First-principles data

strontiofluorite (SrF2), -1.5% (110) biaxial strain | vdW-DF-cx | hole conductivity effective mass (directional harmonic mean): 2.056 m_e | E_strain: 2.972 meV per atom | mean in-plane stress (negative in compression): -2.048 GPa
B1 NaCl | PBEsol+D3 | hole conductivity effective mass (directional harmonic mean): 1.242 m_e
In2AlN3 in P-3m1 | revPBE (remark: doubtful) | hole conductivity effective mass (directional harmonic mean): 0.669 m_e
AlGaN2 in R-3m, cell parameters taken from ScGaN2 | WC | hole conductivity effective mass (directional harmonic mean): 0.755 m_e
LuYO3 in P3m1 | LDA (VWN) | hole conductivity effective mass (directional harmonic mean): 0.847 m_e
Al2PAs in I-42d | DFT-PBEsol | hole conductivity effective mass (directional harmonic mean): 0.289 m_e | VRH shear modulus G: 42.51 GPa | Hill-averaged Young's modulus: 108.2 GPa | elastic stiffness constant C11: 117.6 GPa | elastic stiffness constant C12: 60.19 GPa
antifluorite Li2Se in Fm-3m, +0.5% biaxial strain in the (001) plane | DFT (LDA) | hole conductivity effective mass (directional harmonic mean): 0.543 m_e | E_strain: 0.148 meV per atom | mean in-plane stress (negative in compression): 0.406 GPa
HfNiGe in F-43m, -2.4% (001) biaxial strain | DFT-r2SCAN | hole conductivity effective mass (directional harmonic mean): 0.474 m_e | E_strain: 19.38 meV per atom | mean in-plane stress (negative in compression): -7.976 GPa